## O vacancy near the interface of monoclinic-phase ZrO2(001) on an amorphous SiO2 layer, 6.2 Å into the amorphous SiO2 from interface 2, at a site bonded to 2 Si
HSE06 results
remark: one site in one model
total spin magnetic moment (q = 0): 0.00 μB
nearest Si–Si spacing across the vacancy for q = 0: 2.43 angstrom

## Si vacancy near the SiO2 interface with fully relaxed (001)-oriented Si0.25Ge0.75, 0.2 Å into the amorphous SiO2 from interface 1, at a site bonded to 2 O + 2 Si
HSE06 results
remark: one site in one model; the defect moves or rebonds away from this site
total spin magnetic moment (q = -1): 1 μB
shortest O–Si separation across the vacancy, charge state -1: 1.61 angstrom
peak single-atom spin from Hirshfeld population analysis, on Si, in the -1 charge state: 0.53 μB

## gallium on the silicon site near the interface of SiO2 on polar-face Al0.25Ga0.75N, 6.0 Å into the amorphous SiO2 from interface 1, the metal face, (0001), of Al0.25Ga0.75N against SiO2, at a site bonded to 4 O
HSE06 results
remark: one site in one model
total spin magnetic moment (q = +1): 0.00 μB
nearest-neighbour distance of the Ga atom (Ga–O), q = +1: 1.734 angstrom
IAO partial charge on Ga (charge state +1): 1.31 e

## N_3≡As configuration, As substituting for the dangling-bond Si, near the interface of Si3N4 on the polar Al0.25Ga0.75N faces, 1.0 Å into the amorphous Si3N4 from interface 2, the N face, (000-1), of Al0.25Ga0.75N against Si3N4
HSE06 results
remark: one site in one model
total spin magnetic moment (q = -1): 1 μB
nearest-neighbour distance of the As atom (As–N), q = -1: 1.861 angstrom
IAO partial charge on As (charge state -1): 0.68 e
peak single-atom spin from Hirshfeld population analysis, on As, in the -1 charge state: 0.64 μB